{"formula": "Li4O8VY3", "sg": "C2", "xc": "r²SCAN+U", "Neel temperature [K]": 2.6, "mean field temperature [K]": 5.5, "Curie Weiss temperature [K]": -4.2}